Computed values

r2SCAN, for the best-conducting or the mean polarisation gives OsIr₂Al₂Ge₅ (I4/mmm) (remark: above a zero of ε1 at 0.77 eV that is too damped to count) a ħω_p of the lowest plasmon (most conductive polarisation or polarisation average) of 20.30 eV. r2SCANh predicts that AlVO₄ (C2/m) has an εs of 18.4. hybrid DFT (HSE06) predicts that Lu3Cu6ScIn2O12 (C2/m) has a largest eigenvalue of the κl tensor at 300 K (HSE06 + BTE) of 18.15 W/mK and a HSE06 lattice thermal conductivity for 50 nm grains normalized to the bulk value at 300 K of 31 %. r2SCAN+rVV10 predicts that the (061) surface of YCuSi2 (Cmcm) has a work function φ of 4.14 eV.